Simulation summary

[RPA@r2SCAN] Sc3PtZn2 (P-3m1): heat of formation = -0.69 eV/atom
[PBEsol+DMFT] Pd2GaS3 (Cm): highest long-lived on-site d-electron moment in the paramagnetic (PM) phase = 0.080 Bohr magnetons, instantaneous d-shell moment (maximum over sites) = 0.867 Bohr magnetons, QP mass enhancement = 1.096